Formula & Space group & System & Method & Remark & Result \\
\hline
the reaction SiCl2N(CH3)2* → N(CH3)2* + SiCl2* on Ni/Si-terminated NiSi(111) & - & - & r²SCAN+rVV10//rev-vdW-DF2 & not checked against measurements & surface reaction energy ΔE, each adsorbate in its own cell 0.09 eV \\
Rh_2/ML-MoTe2 (ML = monolayer) & - & most stable configuration found, no reaction with the surface & PBEsol & the same calculation in r2SCAN+rVV10 missed its lab check; an atom lies within the surface; a much lower form may have been missed & cluster binding energy per atom vs. separated adatoms on the surface (positive = bound) 0.74 eV; ΔE for detaching one adatom to infinite separation on the surface 1.47 eV; energy per metal atom referenced to the bulk phase of the metal 2.01 eV; per-atom atomisation energy of the adsorbed cluster into gas-phase atoms, leaving the clean slab 4.66 eV \\
H2O(ads) → OH(ads) + H(ads) on the Cu(111) surface & - & - & rev-vdW-DF2 & - & dTS(O-H), breaking bond 1.41 angstrom; absolute value of the transition-state imaginary frequency, frozen slab 1254 cm^-1; net adsorbate charge at the transition state from Bader analysis -0.44 e; ZPE difference between transition state and initial state -0.22 eV \\
4H-SiC & - & platinum-on-silicon substitution, ground-state configuration in each charge state & r²SCAN & the spin is unsure; not checked against measurements & acceptor ionization energy (0/-) 1.44 eV; d(ET − EV)/dp, 0/-1 level 6 meV/GPa; pressure coefficient of EC − ε(0/-1) -3 meV/GPa \\
monoclinic HfO2(001) between TaC(001) electrodes & - & C atom (bonded to 1 Hf at 2.23 Å and 5 Ta at 2.23 to 2.41 Å; in the electrode's outer plane) in a stack & r²SCAN & one small model of the interface & topological (Bader) charge of C in the ground state -2.02 e \\
EI fragmentation SeH + e⁻ → H⁺ + Se + 2e⁻ in the gas phase & - & - & CCSD(T)//ωB97X-D3(BJ) & not checked against measurements & thermodynamic threshold energy at 0 K 16.76 eV \\
melt-quenched amorphous InGaZnO4 (quench rate 3 K/ps) & - & Zn atom (bonded to 4 O; 3.59 Å from the defect) at an O vacancy holding two H (charge +2; as one H on metal and a hydroxyl; the missing O was bonded to 3 Ga; nearest metals Ga at 1.6 Å, Ga at 2.1 Å, Ga at 2.7 Å, Ga at 2.9 Å and In at 3.4 Å) & HSE06 on r²SCAN geometries & such values missed their lab check; a learned potential made the glass; includes a lasting rearrangement of the glass & QCC C_Q for Zn-67 13.9 MHz \\
Ge-doped monoclinic Hf0.5Zr0.5O2 (P21/c) with 6.25% of cation sites substituted & - & 0% biaxial strain relative to the polar phase's (001) plane, lowest-energy orientation for this phase, one Hf15Zr15Ge2O64 SQS cell & r²SCAN+rVV10 & - & mean Bader charge on Ge atoms 2.51 e; mean Bader charge on Hf atoms 2.72 e; mean Bader charge on Zr atoms 2.68 e; mean Bader charge on O atoms -1.34 e \\
bare Ru(0001) & - & reaction C6H9* + H2 → hexyne + H* at a full inhibitor layer of 3-hexyne (bound by hexyne → C6H9* + ½ H2; 3.2 per nm²), 1.57 nm² cell & RPBE//r²SCAN+rVV10 & r2SCAN+rVV10 missed its lab check on layers' densities and losses; a barrierless path may exist; a higher saddle may lie on the way & ΔE‡ relative to the separated reactants 0.00 eV; largest on-path barrier, referenced to a local minimum along the path 0.43 eV \\
HfZrO4 & Pc & interstitial O next to interstitial O, polar orthorhombic phase, Hf and Zr in alternate (001) planes, charge -1, spin 1/2, about C1 symmetry, nucleus: O with 1 O at 1.43 Å, 2 Zr at 2.09 to 2.14 Å and 1 Hf at 2.69 Å, part of the defect, 3.09 Å from the atom with the most spin & PBEsol on HSE06 geometries & this charge is never the stable one & ¹⁷O hyperfine coupling (Axx + Ayy + Azz)/3 -0.22 MHz; anisotropic ¹⁷O hyperfine coupling constant b (A∥ = a + 2b) -0.55 MHz; eQV_zz/h at the ¹⁷O nucleus -16.6 MHz; net spin within the atom's Voronoi cell 0.002 electrons \\
otherwise H-covered Si(110) & - & gain peak (mostly the Si-H stretch of SiH bonded to three Si) in the infrared difference spectrum (after less before, reacting groups only, field normal to the surface, 20 cm-1 line width) of the step SiH2Cl2(g) → SiHCl2* + H* (at two bonded surface atoms (bare Ge and bare Ge)), 1.3 nm² cell & r²SCAN+rVV10 & not checked against measurements; this method's intensities are noisy on Si and Ge, and weak ones by twofold or more; the product may have lower forms & integrated absorption intensity A gained per cell, as for one IR line of equal height 11 km/mol \\
the aqueous equilibrium [Ni(H2O)6]²⁺ + CH3O3S⁻ ⇌ [Ni(CH3O3S)(H2O)5]⁺ + H2O & - & ligand, in any protonation state: methanesulfonate & PBE0-D3(BJ)/SMD//B3LYP-D4 with no outer waters & the same calculation in ωB97M-V/SMD missed its lab check; the method's mean absolute error on like measurements is 8.8 log units & lg K for complex formation at 25 °C 3.4 \\
hydroxylated alpha-Al2O3 (0001) surface with 15.3 bridging OH groups per square nanometre & - & reaction O-H* + Si2Cl6 → O-Si(SiCl3)Cl2* + HCl (first ligand exchange; SiCl3 = trichlorosilyl), lateral cell area of 1.37 nm² & r²SCAN+rVV10 & not checked against measurements; that state lies past the path's highest saddle & adsorption energy before reaction (negative if bound) -0.59 eV \\
uncovered (110) face of molybdenum & - & Si atom (bonded to 3 Cl and Si; one of 2 alike) of intact adsorbed Si2Cl6, adsorption density 0.89 nm⁻² & r²SCAN on r²SCAN+rVV10 geometries & at best metastable, as a reacted form is lower & Q_Bader of Si (ground state) 2.08 e; Bader charge on Si in the core-hole state, including the charge of the hole 0.92 e; adsorbate's uptake of Bader electrons in response to core ionisation (overstates the charge transfer) 1.06 \\
hydrogen-free silicon oxycarbide glass with 9 atomic percent carbon (simulated as Si42C10O64) & - & reaction Si-C + HF → Si-F + H-C of one molecule with one Si-C bond, at one 1.98 Å bond picked for a low product, with the attacked Si bonded to 3 O and 1 C, and the leaving C to 4 Si at angles of 108°, 108° and 120° to the bond & r²SCAN+rVV10 & the glass is a bond-switching model & calculated supercell bandgap at the Γ point prior to insertion of the molecule 5.06 eV; calculated band gap Eg of the simulation cell (Γ point, pre-reactive complex) 5.11 eV; calculated Γ-point band gap of the cell at the transition state 4.91 eV; calculated Eg(Γ) of the product cell 5.30 eV \\
free-standing (010) slab of antipolar orthorhombic (Pbca) HfO2 with 5 cation layers & - & Miller indices referred to a 10.0 × 5.2 × 5.0 Å cell, clean surface & LDA on r²SCAN+rVV10 geometries & not checked against measurements & γ_surf (mean of both faces) 2.04 J m-2; ΔE vs. bulk monoclinic (P21/c) 668.9 meV per cation; parent-crystal ΔE vs. bulk monoclinic (P21/c) 28.9 meV per cation; magnitude of the vacuum-level offset between the two faces 0.00 eV \\